Simulation summary

compound; space group; method; result
Ta4CoNi; #124; r²SCAN; "quadrupole coupling size (Co) 8.19 MHz; highest NQR line (Co) 1.75 MHz; field gradient Vzz (Ni) 3.77 ×10²¹ V/m²; field gradient's asymmetry (Ni) 0.00; quadrupole coupling size (Ni) 14.8 MHz; highest NQR line (Ni) 7.38 MHz"
Co2VTe6; #12; r2SCAN+rVV10; magnetic moment 0.00 μB per atom
PdCu5Au6; #71; r²SCAN; states at the Fermi level 0.28 per eV per atom
La2Ir4AgGe3; #115; r²SCAN; calculated band gap with spin-orbit coupling 0.00 eV